Simulation summary

PBEsol with the coupling to phonons run on La2SI in R-3m finished: linear specific heat coefficient = 11.67 mJ/(mol K²)
PBEsol with the coupling to phonons run on RaBaPb2 in Amm2 finished: linear specific heat coefficient = 3.99 mJ/(mol K²)
PBEsol with the coupling to phonons run on NaCdPb in P4/nmm finished: linear specific heat coefficient = 3.19 mJ/(mol K²)
PBEsol with the coupling to phonons run on Ru2AlSi in Fm-3m finished: linear specific heat coefficient = 5.64 mJ/(mol K²)
PBEsol with the coupling to phonons run on Ba4AuHgSb2 in P4/mmm finished: linear specific heat coefficient = 28.92 mJ/(mol K²)
PBEsol with the coupling to phonons run on BaIr2P2 in I4/mmm finished: linear specific heat coefficient = 9.60 mJ/(mol K²)
PBEsol with the coupling to phonons run on LiMgPtSi in F-43m finished: linear specific heat coefficient = 4.08 mJ/(mol K²)
PBEsol with the coupling to phonons run on Li2RhIn in F-43m finished: linear specific heat coefficient = 4.11 mJ/(mol K²)
PBEsol with the coupling to phonons run on RuZn3 in Pm-3m finished: linear specific heat coefficient = 4.42 mJ/(mol K²)
PBEsol with the coupling to phonons run on Lu2ZrSb2 in P4/nmm finished: linear specific heat coefficient = 6.33 mJ/(mol K²)
PBEsol with the coupling to phonons run on SrAg2Si2 in I4/mmm finished: linear specific heat coefficient = 4.03 mJ/(mol K²)
PBEsol with the coupling to phonons run on SrYTl2 in Fm-3m finished: linear specific heat coefficient = 9.05 mJ/(mol K²)
PBEsol with the coupling to phonons run on LuScRu2 in Fm-3m finished: linear specific heat coefficient = 11.25 mJ/(mol K²)
PBEsol with the coupling to phonons run on CaOsB in P4/nmm finished: linear specific heat coefficient = 7.51 mJ/(mol K²)
PBEsol with the coupling to phonons run on TiSiPo in P4/nmm finished: linear specific heat coefficient = 3.13 mJ/(mol K²)
PBEsol with the coupling to phonons run on Ag3Sb in Pmm2 finished: linear specific heat coefficient = 4.29 mJ/(mol K²)